Simulation summary

* amorphous InGaZnO_x (In/Ga/Zn molar ratio 3/2/1), O atom (bonded to 3 In and 1 Ga at 1.96 to 2.24 Å), melt-quench model no. 7, without defects: HSE06 on r2SCAN geometries (remark: such values missed their lab check; a learned potential made the glass) electric quadrupole coupling constant C_Q of the O-17 nucleus -1.25 MHz
* amorphous InGaZnO_x (In/Ga/Zn molar ratio 3/1/2), O atom (bonded to 2 In and 2 Ga; 2.82 Å from the defect) at interstitial H (charge +1; as a hydroxyl; nearest metals In at 2.5 Å, Ga at 2.5 Å, In at 2.6 Å, In at 2.7 Å and Zn at 2.8 Å): r2SCAN meta-GGA (remark: such values missed their lab check; a learned potential made the glass) electric quadrupole coupling constant C_Q of the O-17 nucleus -1.76 MHz, asymmetry ηQ of the quadrupole coupling tensor 0.77
* amorphous Ga-Zn-O with Ga:Zn = 1:2, O atom (bonded to 1 Ga and 3 Zn; 2.82 Å from the defect) (the higher in coupling of 2 such) at an O vacancy (charge 0; the missing O was bonded to 4 Zn; nearest metals Zn at 1.5 Å, Zn at 1.6 Å, Zn at 1.9 Å, Zn at 2.2 Å and Zn at 3.1 Å): LAK on r2SCAN geometries (remark: such values missed their lab check; a learned potential made the glass) electric quadrupole coupling constant C_Q of the O-17 nucleus 2.22 MHz
* amorphous In-Zn oxide (In:Zn = 1:2), O atom (bonded to 1 In and 3 Zn; 2.94 Å from the defect) at an O vacancy holding one H (charge +1; as H on metal; the missing O was bonded to 1 In and 3 Zn; nearest metals Zn at 1.7 Å, Zn at 2.0 Å, Zn at 2.3 Å, In at 2.8 Å and In at 3.1 Å): HSE06 on r2SCAN geometries (remark: such values missed their lab check; a learned potential made the glass; includes a lasting rearrangement of the glass) electric quadrupole coupling constant C_Q of the O-17 nucleus -1.54 MHz
* amorphous Ga2O3, O atom (bonded to 3 Ga at 1.84 to 1.87 Å), melt-quench model no. 8, without defects: HSE06 on r2SCAN geometries (remark: such values missed their lab check; a learned potential made the glass) electric quadrupole coupling constant C_Q of the O-17 nucleus 4.21 MHz
* InGaZnO4 quenched into the amorphous state at 3 K ps⁻¹, O atom (bonded to 2 Ga and 2 Zn at 1.88 to 2.09 Å), melt-quench model no. 6, without defects: r2SCAN meta-GGA (remark: such values missed their lab check; a learned potential made the glass) electric quadrupole coupling constant C_Q of the O-17 nucleus 1.76 MHz, asymmetry ηQ of the quadrupole coupling tensor 0.78
* amorphous InGaZnO_x (In/Ga/Zn molar ratio 5/1/3), O atom (bonded to 2 In and 2 Zn at 1.99 to 2.31 Å), melt-quench model no. 6, without defects: HSE06 on r2SCAN geometries (remark: such values missed their lab check; a learned potential made the glass; the sign means little, as η is near 1) electric quadrupole coupling constant C_Q of the O-17 nucleus 2.77 MHz
* amorphous In-Ga-O with In:Ga = 2:1, O atom (bonded to 4 In; 3.29 Å from the defect) at an O vacancy (charge +2; the missing O was bonded to 1 In and 2 Ga; nearest metals Ga at 2.1 Å, Ga at 2.2 Å, In at 2.3 Å, Ga at 3.2 Å and In at 3.5 Å): LAK on r2SCAN geometries (remark: such values missed their lab check; a learned potential made the glass) electric quadrupole coupling constant C_Q of the O-17 nucleus 1.60 MHz
* amorphous InGaZnO_x (In/Ga/Zn molar ratio 10/1/1), O atom (of a hydroxyl; neighbours Ga at 1.94 Å (which has 5 O), In at 2.31 Å (4 O), In at 2.52 Å (6 O); H at 0.992 Å; 0.99 Å from the defect) at interstitial H (charge -1; as a hydroxyl; nearest metals Ga at 2.5 Å, In at 2.7 Å, In at 2.9 Å, In at 2.9 Å and In at 2.9 Å): r2SCAN meta-GGA (remark: such values missed their lab check; a learned potential made the glass; metals trap two of the electrons, and in HSE06 such forms are almost never as stable as charge +1) electric quadrupole coupling constant C_Q of the O-17 nucleus -4.86 MHz, asymmetry ηQ of the quadrupole coupling tensor 0.67
* amorphous InGaZnO_x (In/Ga/Zn molar ratio 2/1/2), O atom (bonded to 3 In; 2.66 Å from the defect) at an O vacancy holding two H (charge 0; as two H on metals; the missing O was bonded to 1 In, 1 Ga and 1 Zn; nearest metals Ga at 1.7 Å, Zn at 2.1 Å, In at 2.2 Å, Zn at 3.4 Å and Ga at 3.5 Å): HSE06 on r2SCAN geometries (remark: such values missed their lab check; a learned potential made the glass) electric quadrupole coupling constant C_Q of the O-17 nucleus 6.29 MHz
* amorphous In-Zn oxide (In:Zn = 1:5), O atom (bonded to 1 In and 2 Zn; to 1 In and 3 Zn without the defect; 1.60 Å from the defect) at interstitial H (charge -1; as a hydroxyl; nearest metals Zn at 2.4 Å, Zn at 2.5 Å, Zn at 2.7 Å, Zn at 2.8 Å and Zn at 2.8 Å): r2SCAN meta-GGA (remark: such values missed their lab check; a learned potential made the glass; it may ionize in a larger cell; metals trap two of the electrons, and in HSE06 such forms are almost never as stable as charge +1) electric quadrupole coupling constant C_Q of the O-17 nucleus -3.56 MHz, asymmetry ηQ of the quadrupole coupling tensor 0.80
* amorphous Ga-Zn oxide (Ga:Zn = 2:1), O atom (bonded to 2 Ga and 1 Zn; 3.17 Å from the defect) at an O vacancy (charge 0; the missing O was bonded to 3 Ga; nearest metals Ga at 1.3 Å, Ga at 1.8 Å, Ga at 2.9 Å, Zn at 3.4 Å and Ga at 3.5 Å): HSE06 on r2SCAN geometries (remark: such values missed their lab check; a learned potential made the glass; includes a lasting rearrangement of the glass) electric quadrupole coupling constant C_Q of the O-17 nucleus -3.93 MHz
* amorphous In2O3, O atom (bonded to 3 In; 3.38 Å from the defect) at interstitial H (charge +1; as a hydroxyl; nearest metals In at 2.6 Å, In at 2.7 Å, In at 2.8 Å, In at 2.9 Å and In at 2.9 Å): r2SCAN meta-GGA (remark: such values missed their lab check; a learned potential made the glass) electric quadrupole coupling constant C_Q of the O-17 nucleus 4.35 MHz, asymmetry ηQ of the quadrupole coupling tensor 0.38
* amorphous InGaZnO_x (In/Ga/Zn molar ratio 2/1/1), O atom (bonded to 4 In; 2.38 Å from the defect) at an O vacancy holding one H (charge +1; as H on metal; the missing O was bonded to 3 In; nearest metals In at 1.9 Å, In at 2.1 Å, In at 2.3 Å, In at 3.1 Å and Ga at 3.3 Å): r2SCAN meta-GGA (remark: such values missed their lab check; a learned potential made the glass) electric quadrupole coupling constant C_Q of the O-17 nucleus -1.48 MHz, asymmetry ηQ of the quadrupole coupling tensor 0.67
* amorphous In-Zn-O with In:Zn = 5:1, O atom (bonded to 4 In; 3.17 Å from the defect) at an O vacancy holding two H (charge +2; as one H on metal and a hydroxyl; the missing O was bonded to 3 In; nearest metals In at 2.0 Å, In at 2.1 Å, In at 2.3 Å, Zn at 3.4 Å and In at 3.6 Å): HSE06 on r2SCAN geometries (remark: such values missed their lab check; a learned potential made the glass) electric quadrupole coupling constant C_Q of the O-17 nucleus 1.79 MHz
* amorphous In-Ga oxide (In:Ga = 1:2), O atom (bonded to 3 Ga; 2.64 Å from the defect) at an O vacancy (charge +2; the missing O was bonded to 2 Ga; nearest metals Ga at 2.2 Å, Ga at 2.7 Å, Ga at 2.9 Å, In at 3.4 Å and In at 3.5 Å): HSE06 on r2SCAN geometries (remark: such values missed their lab check; a learned potential made the glass) electric quadrupole coupling constant C_Q of the O-17 nucleus 5.19 MHz
* amorphous In-Ga-Zn oxide (In:Ga:Zn = 1:4:1), O atom (bonded to 1 In and 2 Ga at 1.86 to 2.11 Å), defect-free, quenched sample 7: r2SCAN meta-GGA (remark: such values missed their lab check; a learned potential made the glass) electric quadrupole coupling constant C_Q of the O-17 nucleus 5.59 MHz, asymmetry ηQ of the quadrupole coupling tensor 0.24
* amorphous Ga-Zn oxide (Ga:Zn = 1:5), O atom (bonded to 1 Ga and 2 Zn; 2.82 Å from the defect) at an O vacancy with one H 2.3 Å away (charge -1; as H on metal; the missing O was bonded to 2 Ga and 1 Zn; the metals nearest to the vacant site are Ga at 1.6 Å, Ga at 1.8 Å, Zn at 2.5 Å, Zn at 2.9 Å and Zn at 3.3 Å): HSE06 on r2SCAN geometries (remark: such values missed their lab check; a learned potential made the glass; metals trap two of the electrons, and in HSE06 such forms are almost never as stable as charge +1) electric quadrupole coupling constant C_Q of the O-17 nucleus 4.96 MHz
* amorphous In-Ga-Zn oxide (In:Ga:Zn = 2:1:3), O atom (bonded to 2 In, 1 Ga and 1 Zn; 2.53 Å from the defect) at interstitial H (charge -1; as a hydroxyl; nearest metals Ga at 2.3 Å, In at 2.7 Å, Zn at 2.7 Å, In at 2.9 Å and In at 3.0 Å): HSE06 on r2SCAN geometries (remark: such values missed their lab check; a learned potential made the glass; the structure isn't a minimum in HSE06; it may ionize in a larger cell; metals trap two of the electrons, and in HSE06 such forms are almost never as stable as charge +1) electric quadrupole coupling constant C_Q of the O-17 nucleus 2.65 MHz
* amorphous In-Zn-O with In:Zn = 1:3, O atom (bonded to 1 In and 3 Zn at 1.91 to 2.17 Å), melt-quench model no. 7, without defects: r2SCAN meta-GGA (remark: such values missed their lab check; a learned potential made the glass) electric quadrupole coupling constant C_Q of the O-17 nucleus 1.94 MHz, asymmetry ηQ of the quadrupole coupling tensor 0.56
* amorphous In-Ga-O with In:Ga = 3:1, O atom (bonded to 2 In and 2 Ga; 3.96 Å from the defect) at an O vacancy holding two H (charge 0; as two H on metals; the missing O was bonded to 3 In and 1 Ga; nearest metals Ga at 2.1 Å, In at 2.2 Å, In at 2.2 Å, In at 2.3 Å and In at 3.6 Å): LAK on r2SCAN geometries (remark: such values missed their lab check; a learned potential made the glass) electric quadrupole coupling constant C_Q of the O-17 nucleus 0.91 MHz
* amorphous InGaZnO_x (In/Ga/Zn molar ratio 3/1/1), O atom (bonded to 1 In, 1 Ga and 1 Zn; 2.82 Å from the defect) at interstitial H (charge +1; as a hydroxyl; nearest metals Zn at 2.4 Å, In at 2.6 Å, In at 2.7 Å, In at 2.8 Å and In at 3.4 Å): r2SCAN meta-GGA (remark: such values missed their lab check; a learned potential made the glass) electric quadrupole coupling constant C_Q of the O-17 nucleus 5.17 MHz, asymmetry ηQ of the quadrupole coupling tensor 0.31
* amorphous InGaZnO_x (In/Ga/Zn molar ratio 5/1/6), O atom (bonded to 3 In at 2.01 to 2.07 Å), melt-quench model no. 5, without defects: HSE06 on r2SCAN geometries (remark: such values missed their lab check; a learned potential made the glass) electric quadrupole coupling constant C_Q of the O-17 nucleus 5.55 MHz
* amorphous In-Ga-O with In:Ga = 1:5, O atom (neighbours Ga at 1.85 Å (which has 4 O), Ga at 1.91 Å (5 O), Ga at 2.10 Å (5 O); 2.45 Å from the defect) at interstitial H (charge -1; as H on metal; nearest metals Ga at 1.5 Å, Ga at 2.6 Å, Ga at 2.7 Å, In at 2.8 Å and Ga at 3.1 Å): r2SCAN meta-GGA (remark: such values missed their lab check; a learned potential made the glass; usually not the lowest form at this charge; includes a lasting rearrangement of the glass) electric quadrupole coupling constant C_Q of the O-17 nucleus 5.82 MHz, asymmetry ηQ of the quadrupole coupling tensor 0.64
* amorphous In-Zn oxide (In:Zn = 2:1), O atom (bonded to 1 In and 2 Zn at 1.92 to 2.17 Å), defect-free, quenched sample 3: HSE06 on r2SCAN geometries (remark: such values missed their lab check; a learned potential made the glass) electric quadrupole coupling constant C_Q of the O-17 nucleus -2.03 MHz
* amorphous InGaZnO_x (In/Ga/Zn molar ratio 2/3/1), O atom (bonded to 2 Ga and 1 Zn; 3.65 Å from the defect) at an O vacancy holding two H (charge 0; as two H on metals; the missing O was bonded to 2 In and 1 Ga; nearest metals Ga at 1.8 Å, In at 2.1 Å, In at 2.5 Å, Ga at 3.0 Å and Zn at 3.0 Å): r2SCAN meta-GGA (remark: such values missed their lab check; a learned potential made the glass) electric quadrupole coupling constant C_Q of the O-17 nucleus 3.78 MHz, asymmetry ηQ of the quadrupole coupling tensor 0.80
* amorphous InGaZnO_x (In/Ga/Zn molar ratio 1/1/4), O atom (bonded to 1 In and 2 Zn; 3.62 Å from the defect) at an O vacancy with one H 2.1 Å away (charge -1; as H on metal; the missing O was bonded to 1 Ga and 2 Zn; the metals nearest to the vacant site are Ga at 1.5 Å, Zn at 1.6 Å, Zn at 1.9 Å, Ga at 3.3 Å and Zn at 3.4 Å): r2SCAN meta-GGA (remark: such values missed their lab check; a learned potential made the glass; it may ionize in a larger cell; metals trap two of the electrons, and in HSE06 such forms are almost never as stable as charge +1) electric quadrupole coupling constant C_Q of the O-17 nucleus 3.50 MHz, asymmetry ηQ of the quadrupole coupling tensor 0.87
* amorphous Ga-Zn-O with Ga:Zn = 5:1, O atom (bonded to 3 Ga at 1.83 to 1.93 Å), melt-quench model no. 3, without defects: r2SCAN meta-GGA (remark: such values missed their lab check; a learned potential made the glass) electric quadrupole coupling constant C_Q of the O-17 nucleus 5.67 MHz, asymmetry ηQ of the quadrupole coupling tensor 0.44
* amorphous In-Ga-Zn oxide (In:Ga:Zn = 4:1:1), O atom (bonded to 1 In, 1 Ga and 1 Zn; to 1 In, 1 Ga and 2 Zn without the defect; 3.32 Å from the defect) at an O vacancy (charge +2; the missing O was bonded to 3 In; nearest metals In at 2.3 Å, In at 2.5 Å, In at 2.8 Å, In at 3.0 Å and In at 3.1 Å): LAK on r2SCAN geometries (remark: such values missed their lab check; a learned potential made the glass) electric quadrupole coupling constant C_Q of the O-17 nucleus 3.16 MHz
* amorphous In-Ga-O with In:Ga = 1:1, O atom (bonded to 2 In and 1 Ga; 3.28 Å from the defect) at an O vacancy holding one H (charge -1; as H on metal; the missing O was bonded to 3 In and 1 Ga; nearest metals In at 1.6 Å, Ga at 1.7 Å, In at 2.4 Å, In at 2.4 Å and Ga at 3.6 Å): r2SCAN meta-GGA (remark: such values missed their lab check; a learned potential made the glass; metals trap two of the electrons, and in HSE06 such forms are almost never as stable as charge +1) electric quadrupole coupling constant C_Q of the O-17 nucleus 4.20 MHz, asymmetry ηQ of the quadrupole coupling tensor 0.72
* amorphous In-Ga-Zn oxide (In:Ga:Zn = 1:1:2), O atom (bonded to 2 Ga and 1 Zn; 3.19 Å from the defect) at an O vacancy (charge +2; the missing O was bonded to 4 Zn; nearest metals Zn at 2.2 Å, Zn at 2.5 Å, Zn at 2.6 Å, Ga at 3.3 Å and Ga at 3.6 Å): r2SCAN meta-GGA (remark: such values missed their lab check; a learned potential made the glass) electric quadrupole coupling constant C_Q of the O-17 nucleus 6.16 MHz, asymmetry ηQ of the quadrupole coupling tensor 0.20
* amorphous In-Zn oxide (In:Zn = 1:1), O atom (bonded to 1 In and 2 Zn; to 2 In and 2 Zn without the defect; 3.12 Å from the defect) at an O vacancy (charge +2; the missing O was bonded to 1 In and 2 Zn; nearest metals Zn at 2.1 Å, Zn at 2.1 Å, In at 2.5 Å, In at 3.4 Å and Zn at 3.5 Å): LAK on r2SCAN geometries (remark: such values missed their lab check; a learned potential made the glass) electric quadrupole coupling constant C_Q of the O-17 nucleus 4.08 MHz